{"compound": "C12H8AuN5O3", "space_group": "C2", "system": "-0.75% biaxial strain in the (001) plane", "method": "r2SCAN+D3(BJ)", "computed minimum direct energy gap [eV]": 1.513}
{"compound": "Pb2Sn4Se5Te", "space_group": "P3m1", "method": "GW (G₀W₀@HSE06)", "computed minimum direct energy gap [eV]": 0.369}
{"compound": "ScTaO₄ (scandium tantalate)", "space_group": "Cmmm, orthorhombic", "system": "under uniaxial strain of -1% in the [010] direction", "method": "PBEsol", "computed minimum direct energy gap [eV]": 2.537}
{"compound": "Li₂MgSiTe₄", "space_group": "I4̄, tetragonal", "method": "HSE06", "computed minimum direct energy gap [eV]": 2.683}